As on S's site in free-standing monolayer 1T-ZrS2 / dielectric-dependent range-separated hybrid r2SCAN (remark: one charge is never the lowest in HSE06 (negative U); such values missed their lab check) / (+/0) thermodynamic transition level above the valence band edge: 1.32 eV / donor ionization energy (+/0): 1.54 eV / ε(+1/0) − E_vac: -6.19 eV / acceptor ionization energy (0/-): 1.25 eV / (0/-) thermodynamic transition level below the conduction band edge: 1.60 eV / ε(0/-1) − E_vac: -6.25 eV
cuprite (Cu2O), Na_Cu defect, charge 0, atom: O with 3 Cu at 1.81 Å and 1 Na at 2.10 Å, 2.1 Å from the defect / HSE06 ΔSCF on r2SCAN geometries (remark: such values missed their lab check) / change in oxygen 1s binding energy from its perfect-crystal value: -0.85 eV
gas-phase dissociative electron attachment e⁻ + SeMe(CF3) → Se(CF3) + CH3⁻ / B2GP-PLYP-D3(BJ)//ωB97X-D3(BJ) (remark: not checked against measurements) / thermodynamic threshold (T = 0 K): 2.79 eV
β-Ga2O3 [C2/m], nearest-neighbor Ge_Ga–N_O pair, charge 0, on the Ga site with 4 O at 1.84 to 1.87 Å and the O site with 4 Ga at 1.87 to 2.07 Å, atom: O with 1 Ge at 1.80 Å and 2 Ga at 1.88 to 1.99 Å, 1.8 Å from the defect / r2SCAN ΔSCF (remark: such values missed their lab check) / oxygen 1s core-electron binding energy minus its value at the same site in the defect-free lattice: 0.52 eV / O 1s BE shift referenced to the mean over O sites in the pristine host: 0.65 eV / initial-state contribution to the O 1s core-level shift relative to the same site in the perfect crystal: 0.59 eV / final-state relaxation contribution to the O 1s BE shift from the perfect-lattice value at the same site: -0.07 eV
Hf interstitial near the m-HfO2(001)/a-SiO2 interface, d = 1.1 Å from interface 2 into a-SiO2, bonding: 5 O (q = +4), 6 O (q = -2) / r2SCAN (remark: one site in one model; includes a wider rearrangement of the stack; the defect moves or rebonds away from this site; not converged with the cell's size; the same calculation in HSE06 missed its lab check) / effective electron correlation energy, U_eff, of the defect in charge state +3: -1.32 eV
bare Mo(110) versus AlN(0001), with NH2 on three in four of the top Al atoms and NH3 on the rest, initial uptake of MoCl5 after the inhibitor acetylacetone (enol) (100 Pa; a full layer wherever it stays), precursor at 10 Pa / transition-state theory on optB88-vdW//r2SCAN+rVV10 (no better than guessing on published processes) (remark: r2SCAN+rVV10 missed its lab check on sticking probabilities; first steps on ideal surfaces, not a film's selectivity; the limits are for a further step that takes 1 s or no time; this approach missed its lab check on selectivity; uptake on AlN may be too low; uptake on Mo(110) is rough) / lower limit of log10 r_uptake(Mo(110)) − log10 r_uptake(AlN) at 250 °C: -1.8 / lower limit of log10 r_uptake(Mo(110)) − log10 r_uptake(AlN) at 400 °C: -4.3 / lower limit of log10 r_uptake(Mo(110)) − log10 r_uptake(AlN) at 550 °C: -5.9 / upper end of the range of log10(rate on Mo(110) / rate on AlN) for uptake at 250 °C: 2.9 / upper end of the range of log10(rate on Mo(110) / rate on AlN) for uptake at 400 °C: 1.7 / upper end of the range of log10(rate on Mo(110) / rate on AlN) for uptake at 550 °C: 1.4
bixbyite In2O3, vanadium atom occupying an indium lattice site, In site with C2 symmetry, charge state +2, free-carrier scattering neglected, defect concentration 1 × 10²⁰ cm⁻³ / r2SCAN + T-matrix and Boltzmann transport (remark: this method missed its lab check on dopants that give free carriers; the defect's scattering is probably a little low) / lattice thermal conductivity (LTC) at T = 200 K: 17.8 W/m·K / lattice thermal conductivity (LTC) at T = 400 K: 8.50 W/m·K / lattice thermal conductivity (LTC) at T = 600 K: 5.84 W/m·K
c-Si, Si_i defect, charge -1, spin 1/2, about C2v symmetry, nucleus: Si with 4 Si at 2.35 to 2.37 Å, 5.25 Å from the atom with the most spin, mean of 4 alike / DD-PBE0 on HSE06 geometries (remark: probably depends on the cell's size; sensitive to the k-mesh; rough, as it's sensitive to the k-mesh; the isotropic part lacks core polarization) / isotropic ²⁹Si hyperfine parameter A_iso: -3.51 MHz / A_dip(²⁹Si) (A∥ = A_iso + 2A_dip): -1.40 MHz